Simulation summary

We ran r²SCAN+SOC on LaCuSi [P63/mmc] (r2SCAN structure) and found that its mean Fermi velocity is 4.42 ×10⁵ m/s.

When Sc5Re2C7 [Cmmm] (r2SCAN structure, axes c < a < b) is calculated with r2SCAN meta-GGA, the mean Fermi velocity is 5.08 ×10⁵ m/s.

We ran r2SCAN meta-GGA on SrNi2P4 [Fddd] (r2SCAN structure, axes a < b < c) and found that its mean Fermi velocity is 4.17 ×10⁵ m/s.

We ran LAK on Pt2Mo-type VNi2 (r2SCAN structure, axes a < b < c) and found that its mean Fermi velocity is 4.14 ×10⁵ m/s.

When MgRuSn4 [I4/mcm] (r2SCAN structure) is calculated with r²SCAN+SOC, the mean Fermi velocity is 5.66 ×10⁵ m/s.

We ran DFT (PBEsol) on tetragonal Ta5Si3 (r2SCAN structure) and found that its mean Fermi velocity is 5.27 ×10⁵ m/s.

When La4Rh3 [I-43d] (r2SCAN structure) is calculated with HSE06 hybrid DFT, the mean Fermi velocity is 3.45 ×10⁵ m/s.

We ran DFT (PBEsol) on Heusler Au2ZrIn [Fm-3m] (r2SCAN structure) and found that its mean Fermi velocity is 7.86 ×10⁵ m/s.